Task: estimate the ωB97X-D3(BJ) result for the product complex of the gas-phase ligand exchange MoO2(acac)2 + Zn(C2H5)2 → MoO2(C2H5)(acac) + Zn(C2H5)(acac) (singlet; acac: acetylacetonate).
Answer: r_Zn–O (bond formed during the reaction) 2.00 Å and MBO of the Zn–O bond that forms in the reaction 0.71

Task: estimate the B3LYP-D4/C-PCM result for the third transition state in the aqueous cleavage of the Zn-O bond of Zn(OH)(H2O)2-OSn(OH)3 (a cluster model of an oxide of In, Ga, Zn or Sn, such as IGZO or ITO) by HF with H3O⁺ (3 further explicit waters, etchant at 1 mol/L, its parts already together, a path on which the metal first binds the new group; at this point: Zn-O breaks).
Answer: Zn-O bond distance (bond to the leaving group) 2.862 Å and magnitude of the unstable-mode frequency 104 cm-1